amorphous Ga-Zn-O with Ga:Zn = 2:1, 16 O atoms (those within 4 Å of the defect) at an O vacancy with one H 2.2 Å away (charge -1; as H on metal; the missing O was bonded to 2 Ga and 1 Zn; the metals nearest to the vacant site are Ga at 1.2 Å, Zn at 1.9 Å, Ga at 2.4 Å, Ga at 2.7 Å and Zn at 3.1 Å) / DFT (r2SCAN) (remark: not checked against measurements; a learned potential made the glass; metals trap two of the electrons; without the cell's charged background, about 0.2 eV higher per unit of positive charge) / average initial-state O 1s BE shift vs. the same atoms in the defect-free cell -0.01 eV